First-principles data

Co₃PdPt₂ (P3m1) was studied in GGA-PBEsol, where its magnetic moment equals 1.1 μB/atom. Within GGA-PBEsol, AuTa (P4/mmm) (lattice parameters set to AuCu values) (remark: without LO-TO splitting) is found to have a highest zone-center phonon of 226 cm-1.